DFT results

With DFT (r2SCAN), we obtain for HoRu2Si2 (I4/mmm) a unscreened plasma energy of free electrons of 4.74 eV, a least unscreened plasma energy over polarisations of 4.27 eV, a lowest plasmon of 18.37 eV, a sunlight absorbed by an opaque piece of 48 %, a daylight through a 10 nm film of 30 % and a width of hyperbolic range of 0.00 eV.